According to r²SCAN, Hf₄In₅Al intermetallic [P4/m] has an electrons per atom (filled shells, Al 3p) of 2.0 and a band centre from the Fermi level (filled shells, Al 3p) of -3.53 eV.
At the r²SCAN level, Y₃AsSe₂ [Immm] shows an elastic constant (C44) of 32.5 GPa, an elastic constant (C55) of 83.1 GPa and an elastic constant (C66) of 32.8 GPa.
According to r²SCAN, Co₄Ni₄Ir intermetallic [I4/mmm] has a mean Bader basin volume (Co) of 10.4 Å³, a mean Bader basin volume (Ni) of 10.5 Å³ and a mean Bader basin volume (Ir) of 16.3 Å³.
At the r²SCAN level, the cerium manganese sulfide Ce₈MnS₁₇ [C2/m] shows a states at the Fermi level per eV per atom of its element (Ce 5d) of 0.026, a states at the Fermi level per eV per atom of its element (Ce 4f) of 1.40, a states at the Fermi level per eV per atom of its element (Mn 3d) of 0.36 and a states at the Fermi level per eV per atom of its element (S 3p) of 0.038.